formula	symmetry	theory	remark	CsSnI3–RbSnI3 mixing energy (Pm-3m endmembers as reference) [meV/atom]
trigonal CsRb2Sn3I9	P-3m1, #164	PBE+D3	doubtful: it includes the strain energy of another functional's geometry	-0.010